First-principles data

r2SCAN gives LaIr2GaSi [P4/nmm] a mean interband ε2 from 800 to 2500 nm of 23.
r2SCAN gives Zr4AlSn [I422] a mean interband ε2 from 800 to 2500 nm of 30.